{"compound": "NiSe6IBr", "space_group": "P1", "method": "rVV10", "mean electron effective mass [electron masses]": 0.83}